ordered Al₀.₈Ga₀.₂As (No. 82); DFT (r2SCAN); compression modulus: 76 GPa
Mn5Os (Amm2); MACE-MPA-0 (machine-learned potential); compression modulus: 201 GPa
MgIn2SiN4 (I-42m); SevenNet-0 (machine-learned potential); compression modulus: 137 GPa
AlCoNb (No. 194), using the NbRuCo cell parameters; DFT-PBEsol; compression modulus: 223 GPa